Calculations on Pca2₁ HfO2 with 6.25% Si on the cation sites (zero stress, single Hf30Si2O64 SQS, single domain, axis 1 ∥ long axis, axis 3 ∥ P (fluorite reference)) with r2SCAN (remark: not checked against measurements) yield an elastic constant C11 of 258 GPa, an elastic constant C22 of 392 GPa, an elastic constant C33 of 377 GPa, an elastic constant C23 of 135 GPa, an elastic constant C13 of 61 GPa and an elastic constant C12 of 114 GPa.
Calculations on wurtzite AlN with Yb on 16.7% of the cation sites (stress-free, one quasi-random Al40Yb8N48 cell, single domain) with PBEsol (remark: not checked against measurements) yield an elastic constant C11 of 309 GPa, an elastic constant C12 of 137 GPa, an elastic constant C13 of 120 GPa, an elastic constant C33 of 265 GPa and an elastic constant C44 of 94 GPa.
Calculations on Pca2₁ ZrO2 with 6.25% Ce on the cation sites (film orientation (111), biaxial strain -3%, alloy model: one Zr30Ce2O64 SQS, domain state: single, tensor axes: 1 = long axis, 3 = P direction from the fluorite reference) with PBEsol (remark: not checked against measurements) yield an elastic constant C11 of 406 GPa, an elastic constant C22 of 388 GPa, an elastic constant C33 of 359 GPa, an elastic constant C23 of 135 GPa, an elastic constant C13 of 145 GPa and an elastic constant C12 of 181 GPa.
Calculations on vacancy-compensated Ba-doped Pca2₁ HfO2, Ba on 3.12% of cation sites and vacancies on 1.56% of O sites (film orientation (001), biaxial strain +2%, alloy model: one Hf31BaO63 SQS, domain state: single, tensor axes: 1 = long axis, 3 = P direction from the fluorite reference) with r2SCAN+rVV10 (remark: not checked against measurements) yield an elastic constant C11 of 246 GPa, an elastic constant C22 of 351 GPa, an elastic constant C33 of 347 GPa, an elastic constant C23 of 102 GPa, an elastic constant C13 of 64 GPa and an elastic constant C12 of 69 GPa.
Calculations on wurtzite-type GaN with magnesium substituted on 16.7% and tantalum on 8.33% of the cation sites (cell and ions relaxed to zero stress, one Ga36Mg8Ta4N48 SQS cell, single ferroelectric domain) with HSE06 (remark: not checked against measurements) yield an elastic constant C11 of 311 GPa, an elastic constant C12 of 125 GPa, an elastic constant C13 of 100 GPa, an elastic constant C33 of 310 GPa and an elastic constant C44 of 86 GPa.
Calculations on wurtzite AlN with Zn on 16.7% of the cation sites and Ti on 16.7% of the cation sites ((0001) film at -3% biaxial strain, one quasi-random Al32Zn8Ti8N48 cell, single domain) with LDA (remark: not checked against measurements) yield an elastic constant C11 of 370 GPa, an elastic constant C12 of 180 GPa, an elastic constant C13 of 139 GPa, an elastic constant C33 of 377 GPa and an elastic constant C44 of 77 GPa.
With HSE06, we obtain for wurtzite AlN co-doped with 12.5% Mg and 12.5% Hf on the cation sublattice, with the dopants forming complete columns along the c axis (unstrained single-domain Al36Mg6Hf6N48 supercell) (remark: not checked against measurements) an elastic constant C11 of 339 GPa, an elastic constant C12 of 145 GPa, an elastic constant C13 of 117 GPa, an elastic constant C33 of 285 GPa and an elastic constant C44 of 111 GPa.
With r2SCAN, we obtain for wurtzite GaN with Sc on 50% of the cation sites, with the dopants filling whole columns along c (stress-free, Ga24Sc24N48 cell, single domain) (remark: not checked against measurements) an elastic constant C11 of 266 GPa, an elastic constant C12 of 144 GPa, an elastic constant C13 of 127 GPa, an elastic constant C33 of 182 GPa and an elastic constant C44 of 79 GPa.